Compound  Symmetry  Method  Incompressibility [GPa]
trigonal TaWSi₂C₄  P3m1  PET-OMat-S (machine-learned potential)  208
Hg2SSe  R-3m  PET-OMat-S (machine-learned potential)  59
trigonal InTiAs₂  P3m1  PET-OMat-S (machine-learned potential)  53
L12 VIr₃  -  SevenNet-l3i5 (machine-learned potential)  319